{"compound": "CsAs3O8", "space_group": "C2/c", "method": "r²SCAN", "√⟨u²⟩ per Cartesian component for Cs at 0 K [Å]": 0.051, "√⟨u²⟩ per Cartesian component for As at 0 K [Å]": 0.034, "√⟨u²⟩ per Cartesian component for O at 0 K [Å]": 0.055}
{"compound": "potassium tetraperoxovanadate(V)", "space_group": "I-42m", "method": "r²SCAN", "√⟨u²⟩ per Cartesian component for K at 0 K [Å]": 0.067, "√⟨u²⟩ per Cartesian component for V at 0 K [Å]": 0.041, "√⟨u²⟩ per Cartesian component for O at 0 K [Å]": 0.068}
{"compound": "HgAsP", "space_group": "P3m1", "system": "electrons", "method": "r2SCAN + spin-orbit coupling", "remark": "The undoped crystal's own electrons and holes change the coefficient by 10 μV/K or more up to 10¹⁸ per cm³ at 600 K and up to 10¹⁹ at 900 K, and the second set's often at heavier doping and lower temperature too. Those values hang on the gap, and on giving electrons and holes the same relaxation time. r2SCAN usually makes a gap too narrow. HSE06 gives these bands a gap of 0.61 eV", "Seebeck coefficient S at T = 600 K and doping concentration 1e+18 cm⁻³ [μV/K]": -334, "Seebeck coefficient S at T = 600 K and doping concentration 1e+19 cm⁻³ [μV/K]": -338, "Seebeck coefficient S at T = 600 K and doping concentration 1e+20 cm⁻³ [μV/K]": -174, "Seebeck coefficient S at T = 600 K and doping concentration 1e+21 cm⁻³ [μV/K]": -70}
{"compound": "Sr6CaZr(BO3)6", "space_group": "R-3", "system": "electrons", "method": "r2SCAN + spin-orbit coupling", "remark": "The electrons are so heavy that they may hop rather than move in bands, which the calculation assumes", "Seebeck coefficient S at room temperature and doping concentration 1e+18 cm⁻³ [μV/K]": -690, "Seebeck coefficient S at room temperature and doping concentration 1e+19 cm⁻³ [μV/K]": -492, "Seebeck coefficient S at room temperature and doping concentration 1e+20 cm⁻³ [μV/K]": -296, "Seebeck coefficient S at room temperature and doping concentration 1e+21 cm⁻³ [μV/K]": -117}
{"compound": "CsDyZnTe3", "space_group": "Cmcm", "system": "at 300 K", "method": "r2SCAN+rVV10", "median phonon mean free path for heat conduction [nm]": 16, "median group velocity of heat-carrying phonons [km/s]": 1.3, "median τ of heat-carrying phonons [ps]": 12}
{"compound": "olivine-type Mn2GeSe4", "system": "at 300 K", "method": "r²SCAN", "cubic force at classical thermal amplitudes (% of harmonic)": 20, "% of heat-carrying phonon scattering from 4ph processes": 8, "tunnelling contribution as a percentage of thermal conductivity": 16}
{"compound": "HgBeTe2", "space_group": "Cm", "method": "r²SCAN", "powder SHG coefficient [pm/V]": 82.1, "largest nonlinear optical coefficient d with fundamental and second harmonic polarised in the same direction [pm/V]": 130, "Miller's delta [pm/V]": 0.132}
{"compound": "monoclinic gallium monotelluride", "method": "r2SCAN + spin-orbit coupling", "intrinsic Seebeck coefficient at 600 K [μV/K]": -315, "intrinsic Seebeck coefficient at 900 K [μV/K]": -195}
{"compound": "Y2C electride", "space_group": "R-3m", "method": "r2SCAN+rVV10", "per cent change in a-axis length for a unit-cell volume change of 1 per cent": 0.27, "axial strain εc (%) at a volume strain of 1%": 0.46}
{"compound": "BaLa2PdO5", "space_group": "P4/mbm", "method": "r²SCAN", "static dielectric constant κ": 29.3}
{"compound": "bismuth diselenide", "space_group": "C2/m", "method": "r2SCAN + spin-orbit coupling", "remark": "The undoped crystal's own electrons and holes change the coefficient by 10 μV/K or more up to 10¹⁸ per cm³ at 600 K and up to 10¹⁹ at 900 K, and the second set's often at heavier doping and lower temperature too. Those values hang on the gap, and on giving electrons and holes the same relaxation time. r2SCAN usually makes a gap too narrow. HSE06 gives these bands a gap of 0.70 eV", "intrinsic carrier concentration at room temperature [per cm³]": 4.6e+14, "intrinsic carrier concentration at 600 K [per cm³]": 2.3e+17, "intrinsic carrier concentration at 900 K [per cm³]": 3.4e+18}
{"compound": "tetragonal lutetium digermanate", "method": "r²SCAN", "remark": "signs depend on the cell's orientation", "piezoelectric constant e14 [C/m²]": -0.11}